First-principles data

Sc2ZrTe4 in Cmmm
functional: PET-OMat-S (machine-learned potential)
VRH shear modulus G: 30.35 GPa
E_VRH: 75.48 GPa
Poisson's ratio (Hill): 0.244
v_L (polycrystal): 3.916 km s⁻¹
speed of sound (shear waves, polycrystal): 2.280 km s⁻¹
Debye temperature from elastic constants: 247.7 K

indium aluminum oxide (InAlO₃) in R3̄, rhombohedral
functional: HSE06
calculated lowest direct band-gap energy E_dir: 4.520 eV

Fe₂Li₃Nb₃OsSn₃ in Imm2, orthorhombic
functional: mBEEF
formation energy per atom: -0.29 eV per atom

Ta3Ir2NiZnAl2 in Amm2
functional: MACE-MPA-0 (machine-learned potential)
V/N: 15.2 Å3/atom

Heusler HfRu₂Sn
functional: r2SCAN
calculated density: 12.63 g/cm3
mean nearest-neighbor separation: 2.773 Å
a: 6.403 Å
average Hf-site bond length (8 nearest neighbors): 2.773 Å

Cd₄Hg₂SSe₄Te in Cm, monoclinic
functional: PET-MAD-S 1.6 (machine-learned potential)
formation energy per atom: -0.57 eV per atom

At₃Ba₄H₄I in I4mm, tetragonal
functional: optB88-vdW
formation energy per atom: -1.41 eV per atom

ordered Sn₁.₅Si₁.₅Pb in Amm2, orthorhombic, at 3 GPa
functional: HSE06
lowest q = 0 optical phonon frequency ν_opt (minus sign if imaginary): 12.46 1/cm

Hg3Zn5S5Se3 in P3m1, +1.2% biaxial strain in the (0001) plane
functional: Stillinger-Weber (force field)
strain energy: 2.386 meV atom⁻¹
average in-plane normal stress (+ tensile, − compressive): 1.401 GPa

chromium tantalum carbide (Cr₂Ta₂C₃) in C2/m, monoclinic, +1% biaxial strain in the (010) plane
functional: MS-PBEl
DOS within ~0.2 eV of E_F: 0.469 states/eV per atom

Zr₄AgGa intermetallic in I422, tetragonal
functional: PBEsol
V/N: 20.1 Å3/atom

ScNbRu₄ intermetallic in F4̄3m, cubic, on the lattice of ScNbCo4
functional: r2SCAN
mean nearest-neighbor separation: 2.508 Å
average Ru-site bond length (6 nearest neighbors): 2.375 Å

ordered Ba₂Zn₀.₅Cd₀.₅ in Cmmm, orthorhombic
functional: rev-vdW-DF2
V/N: 44.8 Å3/atom

MoRu3Ge2 in P4/mmm
functional: LDA
lowest q = 0 optical phonon frequency ν_opt (minus sign if imaginary): 102.0 1/cm

MgNb₂Ni₃ intermetallic in P4/mmm, tetragonal, -1.6% biaxial strain in the (001) plane
functional: PET-OMAD-S (machine-learned potential)
strain energy: 3.780 meV atom⁻¹
average in-plane normal stress (+ tensile, − compressive): -2.931 GPa

TiAgB in Cmcm, -1.2% biaxial strain in the (100) plane
functional: PBEsol
remark: doubtful
strain energy: 2.802 meV atom⁻¹